Simulation summary

DFT (PBEsol) run on Al2 Co2 Cu1 In2 Ni1 (space group Pm), superlattice with 2/2 periodicity finished: mean interatomic distance between aluminum and its 8 nearest neighbouring atoms = 2.521 Å, mean interatomic distance between indium and its 8 nearest neighbouring atoms = 2.687 Å